DFT results

Formula, Space group, Functional, ε1 at 633 nm, "Optical dielectric constant (imaginary part, 633 nm)"
Sc3NiIn, #194, r²SCAN, 0.23, 21
Pd12CuB4, Im-3, r²SCAN, -2.5, 21